HSE gives the (11-20) facet of PbSnSTe in R3m, rhombohedral (film thickness 4.4 Å) an ionization energy of 5.1 eV.

r²SCAN gives the (10-10) facet of KSnAs in P63mc, hexagonal (film thickness 10.7 Å) a mean distance to the nearest neighbour of 2.884 Å, a distance between the film's outermost nuclei of 9.937 Å and a shortest distance between two atoms of 2.641 Å.

PBEsol+D3 gives the (11-20) facet of ordered In0.5Al0.5N in P3m1, trigonal (film thickness 5.0 Å) a calculated band gap of 0.7 eV. In experiments on In0.5Al0.5N (alloy, wurtzite, P63mc), the optical gap is 2.56 eV (film, sputtered on sapphire, degenerate n-type 10^20-10^21 cm-3, Burstein-Moss shifted).

PBE0 gives Li2CuW2O8 in P-1, triclinic a net magnetic moment of 0.1 μB/atom.

PET-OMat-S (machine-learned potential) gives orthorhombic GeS in Pnma (remark: doubtful: it includes the strain energy of another functional's geometry) a formation energy of -0.3 eV/atom. Experimentally, it has a formation enthalpy of -17 kcal/mol (298 K).

GGA-PBE predicts that beta-iron monoboride has a net magnetic moment of 0.6 μB/atom. In the lab, it shows a saturation moment per atom of 0.56 μB (FeB type, bulk magnetic measurements).

GFN1-xTB (tight binding) predicts that neutral F at an interstitial site in germanium in P43212, tetragonal (24 atoms/cell) has a calculated gap between filled and empty levels of 0.000 eV.

GGA-PBEsol gives the (11-20) surface of CaIn2 in P63/mmc (9.7 Å film) a work function of 4.0 eV.

PET-OMat-S (machine-learned potential) gives ordered Ga0.2Al0.8P in I-4, tetragonal an elastic constant C44 of 61.48 GPa.

GGA-PBE gives a neutral Ga vacancy in CuAu-ordered GaAlN2 in P-4m2 (32-atom cell) a net spin moment of the cell of 3 μB and a largest spin moment on one atom of 0.705 μB.

GGA-PBE predicts that the (001) facet of MgMnGe in P4/nmm, tetragonal (film thickness 6.4 Å) has a calculated band gap of 0.0 eV.

WC predicts that the (100) surface of TaReSi4 in C2/m (15.8 Å film) (remark: doubtful: it includes the strain energy of another functional's geometry) has a surface energy of 2.4 J/m2.

PET-OMAD-S+D3(BJ) (machine-learned potential) gives the (100) facet of InGa2Al3Sb6 in C2, monoclinic (film thickness 6.7 Å) a surface energy of 0.8 J/m2.

GGA-PBE gives neutral interstitial Y in Y2PtZn in P4/mmm, tetragonal (32 atoms/cell) a density of states within about 0.4 eV of the Fermi level of 0.674 states/eV per atom.

rev-vdW-DF2 predicts that stannous oxide in Pbcm, orthorhombic has a formation energy of -1.4 eV/atom. Measurements on SnO (P4/nmm) find a formation enthalpy of -286.8 kJ/mol.

r2SCAN+D3(BJ) predicts that an As atom occupying a Se lattice site (site 1 of 2) in HfSeS in P-3m1, trigonal (sublattice concentration 1/16) (remark: doubtful) has a net spin moment of the cell of 0.499 μB and a largest spin moment on one atom of 0.115 μB.

r²SCAN gives ordered Ba0.5Sr0.5TiTe3 in P-6m2, hexagonal a volume of 32 Å³/atom.

LDA predicts that ordered In0.5Ga0.5ScO3 in Cm, monoclinic has a formation energy of -2.8 eV/atom.

GGA-PBEsol predicts that K2BaSnO4 in P-1, triclinic has a volume of 17 Å³/atom.

HSE06@PBE predicts that a 2D form of MoSeTe in P-3m1, trigonal (layer number N = 1) has a calculated band gap of 1.8 eV.

r²SCAN predicts that a Fe atom occupying a Si lattice site (site 1 of 2) in LuSi2NbO8 in I-4m2, tetragonal (sublattice concentration 1/6) (remark: doubtful: it includes the strain energy of another functional's geometry) has a substitution energy of 6.4 eV.

GGA-PBEsol predicts that Cd substituting for Ga (site 1 of 2) in defect chalcopyrite HgGa2Te4 in I-4 (1 in 10) has a substitution energy of 0.7 eV.

MACE-MPA-0 (machine-learned potential) predicts that Ga6P5N in Cm, monoclinic has a formation energy of -0.2 eV/atom.

r²SCAN gives a film, in (110) orientation, of magnesia (roughly 10 Å in thickness, outermost Mg sites occupied by Zn) a calculated smallest direct gap of 1.810 eV.